Calculated properties

- heavily doped InGaZnO4 (R3m) in which 1.4×10²¹ rhenium atoms per cm³ replace 11.1% of the zinc atoms, crystal with distinct Ga and Zn layers, neutral supercell doping, frozen undoped r2SCAN lattice, site point group 1, scalar-relativistic (no SOC): LAK on r2SCAN geometries (remark: not checked against measurements; another form is close in energy, and other methods may prefer it) calculated mean energy of the lowest majority-channel dopant-induced gap band relative to the valence-band maximum 0.92 eV, calculated E_min(IB, majority spin) − E_VBM for the lowest in-gap impurity band 0.91 eV, calculated maximum energy of the lowest majority-spin defect band in the gap above the valence band edge 0.94 eV, occupancy of the lowest majority-spin impurity band in the band gap 100 %, Re weight of the lowest majority-spin impurity band in the band gap 69 %, projection onto Re's neighbours of the lowest-lying spin-majority in-gap impurity band 17 %
- Mn-doped β-Ga2O3 (C2/m, 4.17% of Ga sites substituted, 1.6×10²¹ cm⁻³), charge-neutral periodic doping, site bonded to 6 oxygen atoms, cell fixed to the undoped r2SCAN lattice, dopant site symmetry m, no spin-orbit interaction: r2SCAN (remark: not checked against measurements; another form is close in energy, and other methods may prefer it) calculated mean energy of the lowest majority-channel dopant-induced gap band relative to the valence-band maximum 0.05 eV, calculated E_min(IB, majority spin) − E_VBM for the lowest in-gap impurity band 0.01 eV, calculated maximum energy of the lowest majority-spin defect band in the gap above the valence band edge 0.080 eV, occupancy of the lowest majority-spin impurity band in the band gap 100 %, Mn weight of the lowest majority-spin impurity band in the band gap 28 %, projection onto Mn's neighbours of the lowest-lying spin-majority in-gap impurity band 32 %